Computed values

Within PBEsol, cubic PtGaGe in F4̄3m, No. 216 is found to have a c44 of 29.86 GPa, a ν_H of 0.409, a longitudinal sound velocity v_l (polycrystalline) of 3.940 km/s, a polycrystalline transverse sound velocity of 1.543 km/s and an elastic Debye temperature θ_D of 200.2 K.
The (010) surface of SnTiO3 in P21/m (5.6 Å film) was studied in MS1, where its E_vac − E_VBM equals 5.54 eV.
Within r2SCAN, HfCoGe2 in P4/nmm is found to have a DOS within ~0.4 eV of E_F of 0.469 states/eV per atom.
The neutral manganese vacancy (V_Mn) in hexagonal TiMnGaC in P6̄m2, No. 187 (supercell of 32 atoms) was studied in PBEsol, where its DOS within ~0.4 eV of E_F equals 0.585 states/eV per atom, its spin polarisation in the vicinity of the Fermi level equals -11.33 %, its total magnetic moment per cell equals 6.279 μ_B and its maximum site-projected spin moment equals 0.977 μ_B.
A (0001) film of Fe7Ni2 (about 7 Å thick ({111} on the underlying cubic axes)) was studied in PBEsol+SOC, where its net magnetic moment μ equals 2.20 μ_B/atom.
Within HSE06, a film, in (010) orientation, of MgLa₂IrO₆ (with a thickness of about 8 Å) is found to have a maximum site-projected spin moment of 0.564 μ_B.
Within r²SCAN+rVV10, zinc replacing scandium (Zn_Sc) in thortveitite (scandium disilicate) in C2/m, No. 12 (1 out of 6) is found to have a total magnetic moment per cell of 1 μ_B and a maximum site-projected spin moment of 0.157 μ_B.
Within PBEsol, zirconium replacing niobium (Zr_Nb) in tetragonal TiNbCo₄Al₂ in P4̄m2, No. 115 (1 out of 4) is found to have a DOS within ~0.4 eV of E_F of 0.799 states/eV per atom.
The neutral chlorine vacancy (V_Cl) in monoclinic Mn₂SCl₂ in C2/m, No. 12 (supercell of 30 atoms) was studied in HSE06 (remark: doubtful), where its total magnetic moment per cell equals 0.000 μ_B and its maximum site-projected spin moment equals 4.505 μ_B.
hexagonal Hf₄SnC₂Se in P6̄m2, No. 187 was studied in r2SCAN, where its formation energy equals -1.09 eV/atom.
Within PBEsol, RuNi8 in I4/mmm is found to have a c13 of 189.8 GPa, a c33 of 324.2 GPa, a c44 of 152.0 GPa, a maximum site-projected spin moment of 0.990 μ_B, a ν_H of 0.299 and a longitudinal sound velocity v_l (polycrystalline) of 6.242 km/s.
trigonal AgTeF₆ in P3̄1c, No. 163 was studied in vdW-DF2, where its DOS within ~0.4 eV of E_F equals 0.195 states/eV per atom.
Within PBEsol, the (110) surface of WRu2Zn in Fm-3m (6.4 Å film) is found to have a surface energy of 2.78 J/m^2.
orthorhombic Ba₂SrAg₁₂ in Fmmm, No. 69 was studied in PBEsol, where its DOS within ~0.4 eV of E_F equals 0.346 states/eV per atom and its E_mix (ref. SrAg₄ and BaAg₄, both I4/mmm) equals 3.836 meV atom⁻¹.
Sulfur replacing iodine (S_I) in orthorhombic Cr₂Se₂ClI in Pmm2, No. 25 (1 out of 4) was studied in r²SCAN+rVV10, where its a equals 3.611 Å, its b lattice parameter equals 5.008 Å, its cell length c equals 7.937 Å, its average distance from the dopant site to its 2 nearest neighbors equals 2.241 Å and its change in average atomic volume equals -1.727 %.
The (010) surface of IrCo in Pnma (8.4 Å film) was studied in HISS, where its theoretical bandgap energy equals 0.00 eV.